DFT results

Task: estimate the r²SCAN result for a Zn atom (bonded to 4 O; 2.99 Å from the defect) at interstitial H (charge +1; as a hydroxyl; nearest metals Zn at 2.3 Å, Ga at 2.4 Å, Ga at 2.8 Å, Zn at 3.0 Å and Zn at 3.1 Å) in a-GaZnO (Ga:Zn = 1:2) (remark: not checked against measurements; a learned potential made the glass; includes a lasting rearrangement of the glass; without the cell's charged background, about 0.2 eV higher per unit of positive charge; with the core hole its sign may differ).
Answer: Zn 1s binding energy shift without final-state effects, relative to the Zn average in the defect-free film 0.34 eV and initial-state Zn 1s core-level binding energy shift relative to the same atom in the defect-free structure 0.39 eV

Task: estimate the r2SCAN+rVV10 result for one Ca atom on free-standing graphene with a four-atom hole (one C and its three neighbours) whose 6 rim atoms each carry one H (where it lands).
Answer: QTAIM charge of Ca 1.52 e, Ca magnetic moment (Hirshfeld) 0.00 μB, total magnetisation 0 μB and minimum Ca–C separation 2.48 Å